Calculated properties

Task: estimate the HSE06 result for Mo on Si's site in 4H-SiC [P63mc] (4H polytype, charge +1, spin 1/2, on the quasi-cubic site of Si, about Cs symmetry, nucleus: C with 4 Si at 1.88 to 1.89 Å, 4.84 Å from the atom with the most spin, mean of 2 alike).
Answer: ¹³C hyperfine tensor eigenvalue with the smallest absolute value 1.82 MHz, ¹³C hyperfine tensor eigenvalue with the second-largest absolute value 1.83 MHz, largest-magnitude principal value of the ¹³C hyperfine tensor 3.30 MHz and part of the ¹³C hyperfine constant a_iso due to core-electron spin polarization -0.30 MHz